Simulation summary

Calculations on holes in C7H7MgNO6 [C2/c] with r²SCAN + SOC (remark: The holes are so heavy that they may hop rather than move in bands, which the calculation assumes) yield a highest power factor normalised by the relaxation time at 300 K of 7.9 ×10¹⁰ W/(m K² s), a highest power factor normalised by the relaxation time at 600 K of 8.1 ×10¹⁰ W/(m K² s) and a highest power factor normalised by the relaxation time at 900 K of 7.1 ×10¹⁰ W/(m K² s).
With r²SCAN+U+rVV10, we obtain for CsMnCl3 [R-3m] an enthalpy of formation of -2.0 eV atom⁻¹. Experiment gives it a formation enthalpy of -228.8 kcal/mol, or -1.984 eV/atom (CsMnCl3-I, rhombohedral, 298 K, solution calorimetry).
Calculations on MnPSe3 [C2/m] (T/K = 300) with r²SCAN+rVV10 yield a median speed of heat-carrying phonons along the highest-κ direction of 2.0 km s⁻¹ and a κ-weighted median phonon lifetime for transport along the most conductive direction of 16 ps.
With r2SCAN meta-GGA, we obtain for double perovskite LiBa2ReO6 a mean vibrational wavenumber of the Li sublattice of 272 cm⁻¹, a mean vibrational wavenumber of the Ba sublattice of 102 cm⁻¹, a mean vibrational wavenumber of the Re sublattice of 198 cm⁻¹ and a mean vibrational wavenumber of the O sublattice of 414 cm⁻¹.
Calculations on ZnMnAl4Se8 [C2] with r²SCAN and HSE06 yield a single-crystal elastic constant C44 of 34.9 GPa, a single-crystal elastic constant C55 of 16.1 GPa, a single-crystal elastic constant C66 of 35.1 GPa, a single-crystal elastic constant C15 of -1.3 GPa, a single-crystal elastic constant C25 of 0.0 GPa and a single-crystal elastic constant C35 of 1.3 GPa.
With r2SCAN meta-GGA, we obtain for CaZn2Si2O7·H2O [Aea2] (remark: signs depend on the cell's orientation) a purely electronic Pockels coefficient r13 of -0.22 pm/V, a purely electronic Pockels coefficient r42 of 0.14 pm/V, a purely electronic Pockels coefficient r33 of 0.08 pm/V, a purely electronic Pockels coefficient r23 of 0.14 pm/V and a purely electronic Pockels coefficient r51 of -0.21 pm/V.
With r²SCAN+U+rVV10, we obtain for Bi3Mn4O12(NO3) [P312] a mean Bi on-site force constant of 201 N/m, a mean Mn on-site force constant of 475 N/m, a mean N on-site force constant of 906 N/m and a mean O on-site force constant of 253 N/m.
Calculations on ZnInGaTe2Se2 [P1] (T/K = 600) with r²SCAN+rVV10 yield a lattice thermal conductivity along the a axis within a single 100 nm grain of 1.3 W/m·K, a grain-interior phonon thermal conductivity parallel to b at 100 nm grain size of 1.4 W/m·K and a κL along c in a single 100 nm grain of 1.8 W/m·K.